## polar o-ZrO$_2$ co-doped with cation-site V (6.25%) and anion-site N (3.12%), at zero stress, single quasirandom Zr$_{30}$V$_2$O$_{62}$N$_2$ supercell without domain walls, tensor axes: 1 long axis, 3 along P (P = 0 in fluorite)
HSE results
remark: not checked against measurements
elastic constant C11: 282 GPa
elastic constant C22: 382 GPa
elastic constant C33: 381 GPa
elastic constant C23: 127 GPa
elastic constant C13: 81 GPa
elastic constant C12: 110 GPa

## GaAs in F$\bar{4}$3m, Ge_Ga at the As core of the perfect 60° dislocation, Burgers vector 1/2⟨110⟩, line along ⟨110⟩, glide plane (111), core structure: glide set, with a 5/7 ring and a single period, one defect per 16.0 Å of line
r²SCAN results
remark: this method missed its lab check in Si; includes the potential of a charged line, which depends on the cell
binding energy to the dislocation (positive if they attract, Fermi level 0.16 eV above the valence band): 0.43 eV
binding energy to the dislocation (positive if they attract, Fermi level 0.72 eV above the valence band): 0.43 eV

## a-In–Ga–Zn–O with cation ratio In:Ga:Zn = 10:1:1, In atom (bonded to 5 O at 2.07 to 2.56 Å), defect-free, melt-quenched sample 5
HSE06 on r2SCAN geometries results
remark: such values missed their lab check, which had only other elements; a learned potential made the glass
quadrupole coupling C_Q of ¹¹⁵In: 249 MHz

## pre-reaction complex of the gas-phase protolysis SnCl$_2$ + CH$_3$SH → Sn(CH$_3$S)Cl + HCl, spin-zero state
ωB97M-V//ωB97X-D3(BJ) results
remark: not checked against measurements
enthalpy at 298 K relative to the separated reactants: -63.6 kJ/mol

## wurtzite GaN in P6$_3$mc, Fe$_{\mathrm{Ga}}$-F$_{\mathrm{N}}$ complex, charge +1, spin 2, about Cs symmetry, nucleus: Ga with 4 N at 1.94 to 1.95 Å, 3.01 Å from the atom with the most spin, mean of 2 alike
PBEsol on HSE06 geometries results
remark: the isotropic part lacks core polarization
isotropic ⁶⁹Ga hyperfine coupling a: 11.4 MHz
axial ⁶⁹Ga hyperfine coupling b (A∥ = a + 2b): 1.13 MHz

## reduced-density amorphous InGaZnO$_4$ (ρ = 5.24 g cm⁻³), In atom (with a share of the trapped electrons; neighbours O at 2.06, 2.14 and 2.17 Å; nearest metal In at 2.84 Å; 1.57 Å from the defect) at an O vacancy with one H 4.2 Å away (charge -1; as H on metal; the missing O was bonded to 2 In and 1 Zn; the metals nearest to the vacant site are In at 1.6 Å, In at 1.8 Å, Zn at 2.2 Å, Zn at 2.6 Å and In at 3.4 Å)
LAK on r2SCAN geometries results
remark: such values missed their lab check, which had only other elements; a learned potential made the glass; metals trap two of the electrons, and in HSE06 such forms are almost never as stable as charge +1
quadrupole coupling C_Q of ¹¹⁵In: 299 MHz
field-gradient asymmetry η: 0.30

## HfSiO$_4$ in I4$_1$/amd, Y$_{\mathrm{Hf}}$-Y$_{\mathrm{Hf}}$ complex, charge 0, spin 1, about C2h symmetry, nucleus: Si with 4 O at 1.59 to 1.68 Å, 1.68 Å from the atom with the most spin, mean of 2 alike
r2SCAN on HSE06 geometries results
remark: the isotropic part lacks core polarization
isotropic ²⁹Si hyperfine coupling a: 13.6 MHz
axial ²⁹Si hyperfine coupling b (A∥ = a + 2b): -0.42 MHz

## COOH on Ru(10$\bar{1}$5) precovered with C10H14 (p-cymene) at 0.6 per nm², 1.69 nm² cell, cymene: p-cymene
RPBE//rev-vdW-DF2 results
remark: the same calculation in rev-vdW-DF2 missed its lab check on clean surfaces; the search may have missed a lower arrangement of the layer; the clean surface's cell may differ in width
change in adsorption energy from the clean surface (positive if weaker): 0.15 eV

## Ni$_2$Al$_3$ in P$\bar{3}$m1, Li$_{\mathrm{Ni}}$, chemical potentials bounded by the elemental phases or spontaneous vacancy formation, competing compounds not considered
PBEsol on r2SCAN geometries results
remark: not checked against measurements
solution energy (Ni-rich, Li from bulk Li): 1.61 eV
solution energy (Al-rich, Li from bulk Li): 0.06 eV

## amorphous Ga-Zn mixed oxide with a molar Ga-to-Zn ratio of 1:5, Zn atom (bonded to 4 O; 3.14 Å from the defect) at an O vacancy holding one H (charge +1; as H on metal; the missing O was bonded to 4 Zn; nearest metals Zn at 1.8 Å, Zn at 1.9 Å, Zn at 2.6 Å, Zn at 2.7 Å and Zn at 3.1 Å)
r²SCAN results
remark: not checked against measurements; a learned potential made the glass; without the cell's charged background, about 0.2 eV higher per unit of positive charge; with the core hole its sign may differ
initial-state Zn 1s binding-energy shift (relative to its element's mean in the defect-free film): 0.26 eV
initial-state Zn 1s binding-energy shift (relative to the same atom without the defect): -0.02 eV

## wurtzite AlN, Mg$_{\mathrm{Al}}$-B$_{\mathrm{Al}}$ complex, charge +1, spin 1, about Cs symmetry, nucleus: N with 3 Al at 1.91 Å and 1 Mg at 2.35 Å, 5.21 Å from the atom with the most spin
DD-PBE0 on HSE06 geometries results
isotropic ¹⁴N hyperfine coupling a: 8.09 MHz
axial ¹⁴N hyperfine coupling b (A∥ = a + 2b): 15.8 MHz
quadrupole coupling eQVzz/h of ¹⁴N: 5.42 MHz
net spin on the atom (in its Voronoi cell): 0.677 electrons

## 3C-SiC in F$\bar{4}$3m, N$_{\mathrm{i}}$, total spin moment of 1 μB in the +2 charge state and 0 μB in the +1 charge state
DD-r2SCAN results
remark: the spin is unsure; a lower electronic state was found; such barriers missed their lab check, and real ones can be far lower
classical capture barrier from the configuration-coordinate curves (electron capture at charge +2): 1.15 eV
Marcus capture barrier (electron capture at charge +2): 1.14 eV
classical capture barrier from the configuration-coordinate curves (hole capture at charge +1): 0.00 eV
Marcus capture barrier (hole capture at charge +1): 0.00 eV

## a-In–Ga–Zn–O with cation ratio In:Ga:Zn = 3:2:1, O atom (bonded to 1 In, 1 Ga and 1 Zn at 1.84 to 2.05 Å), defect-free, melt-quenched sample 6
r²SCAN results
remark: such values missed their lab check; a learned potential made the glass
quadrupole coupling C_Q of ¹⁷O: 5.34 MHz
field-gradient asymmetry η: 0.51

## initially clean β-Si$_3$N$_4$(10$\bar{1}$0) with 0.8 N/nm² replaced by Br (3 Br per N), reaction N(surface) + 3/2 Br2(g) → 3 Br(surface) + 1/2 N2(g), simulation cell with a 1.32 nm² cross-section parallel to the surface
rev-vdW-DF2//r2SCAN+rVV10 results
remark: not checked against measurements; a rebuilt layer, which a real surface needn't reach
mean reaction energy (from zero up to this coverage): -7.53 eV

## reaction [Hf(OH)$_2$(H$_2$O)$_6$]²⁺ + C$_{10}$H$_{16}$N$_2$O$_8$ ⇌ [Hf(C$_{10}$H$_{14}$N$_2$O$_8$)(H$_2$O)$_2$]²⁺ + 6 H$_2$O in aqueous solution, ligand, in any protonation state: ethylenediaminetetraacetate
r2SCAN-D4/SMD//B3LYP-D4 with no outer waters results
remark: not checked against measurements, and ωB97M-V/SMD's mean absolute error on binding constants is 9.3 log units
log10 of the equilibrium constant at 25 °C: 17.5

## gaseous FeCpMe(CO)2, name: dicarbonyl(cyclopentadienyl)(methyl)iron
PBE0-D3(BJ)//ωB97X-D3(BJ) results
remark: not checked against measurements
vertical ionization energy: 7.52 eV
adiabatic ionization energy: 7.28 eV
anion vertical detachment energy: 0.93 eV

## the reaction SiH2I2* → SiH2I* + I* on Si-terminated CoSi2(111) precovered with 0.7 iPr-dad per nm², 1.49 nm² cell, iPr-dad: 1,4-diisopropyl-1,4-diazabutadiene
rev-vdW-DF2 results
remark: not checked against measurements
reaction energy (each species adsorbed separately): -1.48 eV

## Pd at the Rh(111)/TiN(111) coincidence interface with Ti-terminated TiN, 1.00 nm² of interface per solute atom, surface cell ratio 16:13, relative rotation 13.9°, residual TiN strain -0.4% / -0.4%
r²SCAN results
remark: not checked against measurements; an idealized interface, with no sites tried inside the TiN; the conductor would break within itself first
free-surface segregation energy from a substitutional site in bulk Rh (negative if bound) (solute on the TiN fracture surface): -0.96 eV

## a shorted capacitor of polar (Pca21) Hf0.5Zr0.5O2 (111) between Ir(111) electrodes, 6 cation planes thick, ordered alloy, fcc Ir strained to fit the film, abrupt single-domain model, polarization counted from cubic fluorite, polarized from bottom to top, with one O vacancy just under cation plane 3 from the bottom (by its place in the cubic fluorite), on a site that is fourfold in the bulk, one per 45 Å², neutral cell, planes counted from the interface that the polarization points away from
r2SCAN+rVV10 results
remark: not checked against measurements
density of states at the Fermi level in cation plane 1: 0.068 per eV per cation
density of states at the Fermi level in cation plane 2: 0.0033 per eV per cation
density of states at the Fermi level in cation plane 3: 0.00023 per eV per cation
density of states at the Fermi level in cation plane 4: 0.00024 per eV per cation
density of states at the Fermi level in cation plane 5: 0.0039 per eV per cation
density of states at the Fermi level in cation plane 6: 0.071 per eV per cation

## β-Ga$_2$O$_3$, P$_{\mathrm{O}}$, O site with Ga coordination number 3 and average bond distance 1.91 Å, supercell moment 1 μB for charge 0, 0 μB for charge -1
HSE06 + one-dimensional multiphonon theory results
remark: one charge is never the lowest (negative U); the host also self-traps holes; from an extrapolated curve; other routes probably dominate; such values missed their lab check badly, and real capture can be far faster
direct multiphonon capture cross-section at 300 K (hole capture at charge -1): 1.6e-20 cm²
direct multiphonon capture cross-section at 150 K (hole capture at charge -1): 2e-21 cm²
direct multiphonon capture cross-section at 450 K (hole capture at charge -1): 1.6e-19 cm²
direct multiphonon capture coefficient at 300 K (hole capture at charge -1): 9.7e-14 cm³/s
activation energy of the capture cross-section near 300 K (hole capture at charge -1): 0.13 eV

## h-BN in P63/mmc, C on B's site next to a vacancy of B, at the measured lattice, charge -1, spin 1/2, about Cs symmetry, nucleus: B with 3 N at 1.39 to 1.47 Å, 1.39 Å from the atom with the most spin
PBEsol on HSE06 geometries results
isotropic ¹¹B hyperfine coupling a: -3.71 MHz
axial ¹¹B hyperfine coupling b (A∥ = a + 2b): 3.30 MHz
quadrupole coupling eQVzz/h of ¹¹B: 3.37 MHz
net spin on the atom (in its Voronoi cell): 0.001 electrons

## Ti(CH$_3$)Cl$_3$ + OH → Ti(CH$_2$)Cl$_3$ + H$_2$O (abstraction, gas phase)
ωB97M-V//ωB97X-D3(BJ) results
Eckart tunneling factor at the highest transition state (100 °C): 1.8
Eckart tunneling factor at the highest transition state (200 °C): 1.4
Eckart tunneling factor at the highest transition state (300 °C): 1.3
Eckart tunneling factor at the highest transition state (400 °C): 1.2

## t-Hf$_{0.5}$Zr$_{0.5}$O$_2$ (P42/nmc) with 3.12% N on the anion sites and 1.56% compensating O vacancies (per O site), Hf$_{16}$Zr$_{16}$O$_{61}$N$_2$ SQS supercell, one configuration, matched to the polar phase's (111) plane at +2% biaxial strain, own lowest-energy orientation
r2SCAN+rVV10 results
remark: the tetragonal cell is distorted, and is tetragonal only on average
mean Born effective charge of Hf: 5.23 e
mean Born effective charge of Zr: 5.30 e
mean Born effective charge of O: -2.65 e
mean Born effective charge of N: -3.26 e

## MoBr$_3$ adsorbate on the silicon-terminated (110) face of Mo$_3$Si already covered by 17.7 additional silicon atoms per square nanometer, 1.35 nm² of surface per periodic cell
optB88-vdW//rev-vdW-DF2 results
remark: the same calculation in rev-vdW-DF2 missed its lab check on clean surfaces; the surface itself rearranges; an adsorbed state may be short-lived; the search may have missed a lower arrangement of the layer
adsorption energy (negative if bound): -4.30 eV
change in adsorption energy from the clean surface (positive if weaker): 0.18 eV